Crystal & System & Functional & Remark & Initial-state Bader charge of Hf (no core hole) [e] & q$_{Bader}$(Hf) with the core hole (hole charge included) [e] \\
\hline
amorphous HfO2 with 6.7 OH per nm² & surface Hf atom (bonded to 6 O, and to F of the adsorbate; 3.3 Å below the adsorbate-free surface's top heavy atom) beside intact adsorbed CH2F2, coverage 0.84 per nm² & r2SCAN on r2SCAN+rVV10 geometries & one small patch, and a learned potential made the glass & 2.62 & 2.77 \\